* freestanding (-111)-oriented monoclinic Hf0.5Zr0.5O2 (P21/c) thin film with a thickness of 6 cation layers, Hf and Zr in alternate planes, bare, doped with 1 Sr for Hf and 1 O vacancy per 44 Å² cell, dopants in the second cation layer: LDA on r²SCAN+rVV10 geometries (remark: the same calculation in r2SCAN+rVV10 missed its lab check; includes a move of the O vacancy to the surface) segregation energy from the film's middle (negative if favorable) -0.926 eV per Sr